Simulation summary

crystal; symmetry; system; method; result
paraguanajuatite (Bi2Se3); -; (0001)-oriented surface; the study of adsorption in HSE06 (starting from r2SCAN's structures); ΔE_ads(H2O) at the HSE06 level -0.05 eV
kyawthuite (BiSbO4); C2/c; (100) surface, slab: large; the study of adsorption in HSE06 (starting from r2SCAN's structures); ΔE_ads(H2O) at the HSE06 level -0.62 eV
anatase TiO2; I41/amd; (101) surface; the study of adsorption in HSE06 (starting from r2SCAN's structures); "ΔE_ads(H2O) at the HSE06 level -0.67 eV; ΔE_ads(NH3) at the HSE06 level -0.88 eV; E_ads(H2O) − E_ads(NH3) (HSE06) 0.21 eV"
monoclinic MoVZn2RbO8(20-1); P2_1/c; -; the study of adsorption in HSE06 (starting from r2SCAN's structures); "ΔE_ads(H2O) at the HSE06 level -0.70 eV; ΔE_ads(NH3) at the HSE06 level -1.05 eV; E_ads(H2O) − E_ads(NH3) (HSE06) 0.35 eV"